First-principles data

[a collision-limit estimate on r2SCAN-D4//PBE0-D3(BJ) with Lindemann falloff] gas-phase reaction Al(CH3CH(CH3)O)I2 → Al(CH3CHO)I2 + CH3 (remark: not checked against measurements): upper-limit log10 k (k in s⁻¹) at 300 °C with 100 Pa of N2 as bath gas = -10.4
[DFT-r2SCAN] a-InGaZnO4 cooled at a rate of 270 × 10¹² K/s, O atom (bonded to 1 In, 1 Ga and 1 Zn; to 2 In and 1 Ga without the defect; 2.52 Å from the defect) at an O vacancy (charge +2; the missing O was bonded to 1 In and 3 Zn; nearest metals Zn at 1.9 Å, Zn at 2.1 Å, In at 2.6 Å, Zn at 2.9 Å and Ga at 3.3 Å) (remark: not checked against measurements; a learned potential made the glass; includes a lasting rearrangement of the glass; without the cell's charged background, about 0.2 eV higher per unit of positive charge; with the core hole its sign may differ): initial-state contribution to the O 1s binding energy shift from the average over O atoms in the defect-free film = -0.04 eV, O 1s BE shift (initial state only, same atom, defective minus pristine) = -0.26 eV
[scalar-relativistic ωB97M-V] an isolated pair of neutral Pd and Re atoms, lowest electronic state found, relative to the separate atoms (remark: not checked against measurements; lacks spin-orbit coupling, which matters here): V(r = 1.8 Å) = 4.618 eV, V(r = 2 Å) = 0.625 eV, V(r = 2.2 Å) = -0.907 eV
[LAK on r2SCAN geometries] antimony-doped germanium (Fd-3m) with a substitutional dopant concentration of 3.4×10²⁰ cm⁻³ (0.781 at.%), periodically repeated neutral dopants, lattice constants fixed at the undoped r2SCAN values, no SOC, L-point conduction band edge (remark: not checked against measurements): free electrons per dopant = 1
[PBE0-D3(BJ)] gaseous SiMe3(NHiPr): distance from the central Si to the ligand C atom = 1.873 Å, distance from the central Si to the ligand N atom = 1.724 Å, IAO atomic charge at the Si center = 1.30 e, Bader charge of the central Si atom = 2.94 e
[ωB97M-V//ωB97X-D3(BJ)] electron-impact ion-pair formation from gas-phase MoO2F2 giving MoOF2⁺ and O⁻ (remark: not checked against measurements; unsure, as CCSD(T) disagrees): thermochemical threshold at 0 K = 14.21 eV
[rev-vdW-DF2] N(CH3)2 adsorbed on the Al/Sc-terminated Al3Sc(111) surface: q_Bader(ads) = -0.86 e, adsorption-induced work function change at a coverage of one adsorbate per 1.16 nm² = -0.42 eV, highest harmonic vibrational frequency of the adsorbate = 2959 cm⁻¹
[RPBE//rev-vdW-DF2] the reaction CH2CHCHC* → CHCHCHC* + H* on Rh(211) (remark: not checked against measurements): ΔE_r (each adsorbed species calculated separately) = 0.15 eV
[LAK on r2SCAN geometries] amorphous 1:1:4 indium-gallium-zinc oxide, Ga atom (bonded to 4 O; 3.17 Å from the defect) at interstitial H (charge -1; as a hydroxyl; nearest metals Zn at 2.5 Å, Zn at 2.5 Å, Zn at 2.5 Å, Zn at 2.6 Å and Zn at 3.1 Å) (remark: such values missed their lab check; a learned potential made the glass; metals trap two of the electrons, and in HSE06 such forms are almost never as stable as charge +1): ⁷¹Ga NMR quadrupolar coupling parameter C_Q = -7.6 MHz
[DFT-HSE06] S vacancy (V_S) in an unsupported 1T-HfS2 monolayer (remark: depends on the cell's size; not checked against measurements): formation energy of the neutral defect relative to α-S = 4.03 eV, E_form of the neutral defect, Hf-rich = 1.37 eV, E_form of the neutral defect, S-rich = 4.03 eV
[PW6B95-D3(BJ)//ωB97X-D3(BJ)] gas-phase adduct of ZnCl2 with HCOOH preceding protonolysis to Zn(HCOO)Cl and HCl, spin singlet (remark: not checked against measurements): enthalpy at 298 K with respect to the infinitely separated reactants = -73.8 kJ mol⁻¹
[r2SCAN+rVV10] Pca2₁ ZrO2 with 6.25% Lu on cation sites, compensated by vacancies on 1.56% of O sites, zero external stress, random alloy modelled by one Zr30Lu2O63 SQS: mean net Bader charge of Lu = 2.21 e, mean net Bader charge of Zr = 2.69 e, mean net Bader charge of O = -1.35 e
[ωB97X-D3(BJ)] gaseous IrOBr4, name: tetrabromooxoiridium: minimum Br atomic spin population (Hirshfeld) = -0.03, highest bromine atomic spin population (Hirshfeld) = 0.07
[ωB97M-V//r2SCAN+rVV10] amorphous HfO2 at zero adsorbate coverage, reaction Hf* + 2 AlCl3(g) → [2 Al in Hf's place, with 2 Cl adsorbed]* + HfCl4(g) at a top Hf atom (originally bonded to 5 O), 1.19 nm² surface cell (remark: not checked against measurements; one patch of a glass that a learned potential made; the new atom lies far from the old one's site): energy of reaction for the conversion = -3.85 eV
[DFT-HSE06] monoclinic zirconia [P21/c], Zr interstitial, ground-state structure at each charge state q (remark: a doubtful state; not checked against measurements): (+4/+3) CTL above the VBM = 2.94 eV, linear pressure coefficient of ε(+4/+3) − E_VBM = -15 meV/GPa, pressure dependence of the (+4/+3) level depth below E_C, d(E_C − E_T)/dP = 11 meV/GPa
[HSE06 on r2SCAN geometries] amorphous 2:1:3 indium-gallium-zinc oxide, O atom (bonded to 2 In and 1 Ga; 2.50 Å from the defect) at an O vacancy (charge 0; the missing O was bonded to 1 In, 1 Ga and 2 Zn; nearest metals Ga at 1.7 Å, In at 1.9 Å, Zn at 2.0 Å, Zn at 2.6 Å and Ga at 2.8 Å) (remark: such values missed their lab check; a learned potential made the glass; it may ionize in a larger cell): ¹⁷O QCC (C_Q) = -6.08 MHz